Simulation summary

crystal  symmetry  method  highest zone-centre vibration of the computed cell [cm⁻¹]
CsKPtC₂  P3m1  HSE06  1895
Pb2Se3S  Fmm2  r2SCAN  370.2